When SnZnSi2O6 (C2/c) is calculated with DFT-r2SCAN, the elastic constant (C11) is 163 GPa, the elastic constant (C12) is 68.2 GPa, the elastic constant (C13) is 70.5 GPa, the elastic constant (C22) is 72.6 GPa, the elastic constant (C23) is 41.4 GPa and the elastic constant (C33) is 239 GPa.
We ran DFT-r2SCAN on Au3Mg (Cmcm) and found that its elastic constant (C11) is 169 GPa, its elastic constant (C12) is 109 GPa, its elastic constant (C13) is 98.8 GPa, its elastic constant (C22) is 188 GPa, its elastic constant (C23) is 94.3 GPa and its elastic constant (C33) is 184 GPa.
We ran DFT-r2SCAN on In2Pd4Sr3 (C2/m) and found that its elastic constant (C44) is 27.6 GPa, its elastic constant (C55) is 19.2 GPa, its elastic constant (C66) is 19.0 GPa, its elastic constant (C15) is -1.6 GPa, its elastic constant (C25) is 5.8 GPa and its elastic constant (C35) is 6.5 GPa.
When strontium selenite (P21/c) is calculated with DFT-r2SCAN, the elastic constant (C46) is -5.4 GPa.
We ran DFT-r2SCAN on DyPtF7 (P21/c) and found that its elastic constant (C44) is 57.4 GPa, its elastic constant (C55) is 52.0 GPa, its elastic constant (C66) is 41.0 GPa, its elastic constant (C15) is 24.4 GPa, its elastic constant (C25) is -18.8 GPa and its elastic constant (C35) is -1.4 GPa.
We ran DFT-r2SCAN on CaAg2GeF8 (P2/m) and found that its elastic constant (C44) is 9.2 GPa, its elastic constant (C55) is 14.8 GPa, its elastic constant (C66) is 14.6 GPa, its elastic constant (C15) is -7.0 GPa, its elastic constant (C25) is -0.5 GPa and its elastic constant (C35) is -3.1 GPa.
When CoGeTe3 (R-3) is calculated with r2SCAN+rVV10, the elastic constant (C11) is 136 GPa, the elastic constant (C12) is 38.3 GPa, the elastic constant (C13) is 13.9 GPa, the elastic constant (C33) is 29.3 GPa, the elastic constant (C44) is 7.2 GPa and the elastic constant (C14) is -0.7 GPa.
We ran DFT-r2SCAN on Fe2Sb3Se (Pm) and found that its elastic constant (C46) is -3.2 GPa.
We ran r2SCAN+rVV10 on K3In2P3 (Cmcm) and found that its elastic constant (C44) is 11.4 GPa, its elastic constant (C55) is 8.7 GPa and its elastic constant (C66) is 8.7 GPa.
When FeLa2Ge4 (Amm2) is calculated with DFT-r2SCAN, the elastic constant (C44) is 47.6 GPa, the elastic constant (C55) is 55.5 GPa and the elastic constant (C66) is 45.9 GPa.
We ran DFT-r2SCAN on Sn2BaO3 (C2/c) and found that its elastic constant (C11) is 77.3 GPa, its elastic constant (C12) is 27.8 GPa, its elastic constant (C13) is 20.2 GPa, its elastic constant (C22) is 72.8 GPa, its elastic constant (C23) is 39.7 GPa and its elastic constant (C33) is 75.6 GPa.
When La4Bi2SbP (P2/m) is calculated with r2SCAN+rVV10, the elastic constant (C11) is 102 GPa, the elastic constant (C12) is 31.5 GPa, the elastic constant (C13) is 43.8 GPa, the elastic constant (C22) is 101 GPa, the elastic constant (C23) is 44.2 GPa and the elastic constant (C33) is 89.8 GPa.
We ran DFT-r2SCAN on Au2CaBa2 (P4/mbm) and found that its elastic constant (C11) is 38.2 GPa, its elastic constant (C12) is 21.8 GPa, its elastic constant (C13) is 25.7 GPa, its elastic constant (C33) is 46.3 GPa, its elastic constant (C44) is 16.3 GPa and its elastic constant (C66) is 11.6 GPa.
When Sn4Cu4Pr3 (Immm) is calculated with DFT-r2SCAN, the elastic constant (C44) is 43.2 GPa, the elastic constant (C55) is 54.6 GPa and the elastic constant (C66) is 64.0 GPa.
We ran r2SCAN+U on NiO2F (C2221) and found that its elastic constant (C44) is 71.9 GPa, its elastic constant (C55) is 57.7 GPa and its elastic constant (C66) is 10.9 GPa.
We ran DFT-r2SCAN on BaY2O4 (Cmcm) and found that its elastic constant (C44) is 74.5 GPa, its elastic constant (C55) is 38.9 GPa and its elastic constant (C66) is 56.0 GPa.
When AlCu8 (I4/mmm) is calculated with DFT-r2SCAN, the elastic constant (C11) is 260 GPa, the elastic constant (C12) is 72.8 GPa, the elastic constant (C13) is 141 GPa, the elastic constant (C33) is 192 GPa, the elastic constant (C44) is 92.7 GPa and the elastic constant (C66) is 26.0 GPa.
When AlZrIr2 (I4/mmm) is calculated with DFT-r2SCAN, the elastic constant (C11) is 318 GPa, the elastic constant (C12) is 194 GPa, the elastic constant (C13) is 163 GPa, the elastic constant (C33) is 369 GPa, the elastic constant (C44) is 106 GPa and the elastic constant (C66) is 165 GPa.
When C12H9CdN3O4 (P-1) is calculated with r2SCAN+rVV10, the elastic constant (C44) is 6.4 GPa, the elastic constant (C55) is 7.0 GPa, the elastic constant (C66) is 2.5 GPa, the elastic constant (C14) is 0.3 GPa, the elastic constant (C15) is 1.6 GPa and the elastic constant (C16) is -2.1 GPa.
We ran DFT-r2SCAN on AlGaHf (Imma) and found that its elastic constant (C11) is 260 GPa, its elastic constant (C12) is 71.3 GPa, its elastic constant (C13) is 57.1 GPa, its elastic constant (C22) is 254 GPa, its elastic constant (C23) is 59.1 GPa and its elastic constant (C33) is 267 GPa.
We ran DFT-r2SCAN on Zn3Pd2Nb (P4/mmm) and found that its elastic constant (C11) is 235 GPa, its elastic constant (C12) is 106 GPa, its elastic constant (C13) is 145 GPa, its elastic constant (C33) is 173 GPa, its elastic constant (C44) is 101 GPa and its elastic constant (C66) is 53.5 GPa.
We ran DFT-r2SCAN on WTaB2 (Pmc21) and found that its elastic constant (C44) is 173 GPa, its elastic constant (C55) is 276 GPa and its elastic constant (C66) is 215 GPa.
We ran DFT-r2SCAN on Sn6Co4Zr (I-42m) and found that its elastic constant (C11) is 199 GPa, its elastic constant (C12) is 61.3 GPa, its elastic constant (C13) is 82.6 GPa, its elastic constant (C33) is 220 GPa, its elastic constant (C44) is 56.6 GPa and its elastic constant (C66) is 31.9 GPa.
When LaRu (P63/mmc) is calculated with DFT-r2SCAN, the elastic constant (C11) is 109 GPa, the elastic constant (C12) is 75.5 GPa, the elastic constant (C13) is 58.2 GPa, the elastic constant (C33) is 228 GPa and the elastic constant (C44) is 16.2 GPa.